Computed values

SnPt2Rh (P4/mmm), under uniaxial strain of +1.2% in the [110] direction; DFT-PBEsol; electronic density of states near the Fermi level (within about 0.2 eV) 0.627 states/eV per atom; mean Fermi velocity ⟨v_F⟩ 3.023 10⁵ m/s; elastic strain energy 1.975 meV atom⁻¹; tension-positive uniaxial stress 3.174 GPa
TaWMo4 (Cmmm), -3% biaxial strain in the (010) plane; DFT (LDA); electronic density of states near the Fermi level (within about 0.2 eV) 0.487 states/eV per atom
GaIn4N3As2 (R3m); optB86b-vdW; electronic density of states near the Fermi level (within about 0.2 eV) 0.182 states/eV per atom
Y2Si3 (Fdd2); TM; electronic density of states near the Fermi level (within about 0.2 eV) 0.408 states/eV per atom
CuNiZrSi2 (I-4m2), under uniaxial strain of +1.2% in the [100] direction; DFT-r2SCAN; electronic density of states near the Fermi level (within about 0.2 eV) 0.264 states/eV per atom; elastic strain energy 1.264 meV atom⁻¹; tension-positive uniaxial stress 2.448 GPa
Heusler Co2MnGa (Fm-3m); WC; electronic density of states near the Fermi level (within about 0.2 eV) 0.579 states/eV per atom; mean Fermi velocity ⟨v_F⟩ 1.894 10⁵ m/s; spin polarization P close to the Fermi level 73.45 %; largest local magnetic moment (spin contribution) 2.622 Bohr magnetons; vs experiment: ordered moment = 3 μB (L21, for Mn)
CuSrGe (I4_1md); MS0; electronic density of states near the Fermi level (within about 0.2 eV) 0.462 states/eV per atom
ZrHfSe3Te (P3m1); DFT-PBEsol; electronic density of states near the Fermi level (within about 0.2 eV) 0.199 states/eV per atom
NiCuP (F-43m); DFT (LDA); electronic density of states near the Fermi level (within about 0.2 eV) 0.535 states/eV per atom; mean Fermi velocity ⟨v_F⟩ 6.817 10⁵ m/s
AgTa (P4/mmm); DFT-PBEsol; electronic density of states near the Fermi level (within about 0.2 eV) 0.914 states/eV per atom; mean Fermi velocity ⟨v_F⟩ 5.536 10⁵ m/s; Drude ħω_p (rms average over x, y and z) 7.306 eV; basal-plane Drude plasma energy ħω_p 8.139 eV; intraband plasma energy for polarisation parallel to the c axis 5.259 eV; ⟨ρλ⟩ (orientational average) 6.027 10⁻¹⁶ Ω m²
AuMgBa2 (Amm2); OFR2; electronic density of states near the Fermi level (within about 0.2 eV) 0.754 states/eV per atom; mean Fermi velocity ⟨v_F⟩ 3.438 10⁵ m/s
Hf2AlC MAX phase (P63/mmc); DFT-HSE06; electronic density of states near the Fermi level (within about 0.2 eV) 0.229 states/eV per atom
AgCoTe4 (P2/m), at 1.5 gigapascals; BLYP; electronic density of states near the Fermi level (within about 0.2 eV) 0.484 states/eV per atom
La2Cu2Zn (Immm); DFT-PBEsol; electronic density of states near the Fermi level (within about 0.2 eV) 0.841 states/eV per atom; Voigt–Reuss–Hill shear modulus 18.31 GPa; aggregate Young's modulus Y (VRH) 50.24 GPa; Drude ħω_p (rms average over x, y and z) 3.499 eV; ⟨ρλ⟩ (orientational average) 15.08 10⁻¹⁶ Ω m²; ν (Hill average) 0.372
CoNi2Ga3 (P4/mmm); DFT-PBEsol; electronic density of states near the Fermi level (within about 0.2 eV) 0.552 states/eV per atom
Zr4N2AsSb (P-6m2); HSE03; electronic density of states near the Fermi level (within about 0.2 eV) 0.323 states/eV per atom